DFT results

compound	symmetry	system	method	remark	ballistic conductance per width G/W at -0.2 eV relative to the Fermi level [G₀/nm]	ballistic conductance per width G/W at -0.1 eV relative to the Fermi level [G₀/nm]	ballistic conductance per width G/W at +0.1 eV relative to the Fermi level [G₀/nm]	ballistic conductance per width G/W at +0.2 eV relative to the Fermi level [G₀/nm]
AuAl2	Fm-3m	self-supporting film (orientation (110), thickness 0.85 nm), 4-monolayer film, J ∥ [1-10], 300 K	PBEsol + non-self-consistent spin-orbit coupling on rescaled r2SCAN geometries	not checked against measurements	7.55	6.92	7.42	7.58